| compound | space group | system | method | WF [eV] |
|---|---|---|---|---|
| Zr3HfO | Pm-3m | (111)-oriented surface, top layer HfZr3, then O | DFT (r2SCAN) | 4.46 |
| MnBe2 | P63/mmc | (10-10) surface, ending in half a plane of Be over 2 Be and Mn2Be | DFT (r2SCAN) | 4.83 |